Computed values

## HfTa3Si2 (Fmm2)
SCAN results
density of electronic states g(E) within roughly 0.4 eV on either side of the Fermi level: 0.530 states/eV per atom